[HSE06+D3(BJ)] TiSnSe2Te2 [P2/m]: E_form = -0.61 eV atom⁻¹
[r²SCAN] monoclinic Sc₆Te₂S [C2/m] (remark: doubtful: it includes the strain energy of another functional's geometry): E_form = -1.11 eV atom⁻¹
[optB88-vdW] tetragonal YInOSe₂ [P4/nmm]: E_form = -1.96 eV atom⁻¹
[LDA] tetragonal HgSnSTe [I4̄m2] (remark: doubtful: it includes the strain energy of another functional's geometry): E_form = -0.20 eV atom⁻¹
[rVV10] CS2 [P-3m1]: E_form = 1.34 eV atom⁻¹
[PBEsol] Hf4CuAl [P4/mmm]: E_form = -0.19 eV atom⁻¹
[PET-OMAD-S (machine-learned potential)] YZn2Tl [Cmcm]: E_form = -0.32 eV atom⁻¹
[r²SCAN] Ca2Al3Ga5 [P2]: E_form = -0.35 eV atom⁻¹